compound & system & functional & ionisation energy [eV] \\
\hline
CaHI & 2D form & PBE & 6.83 \\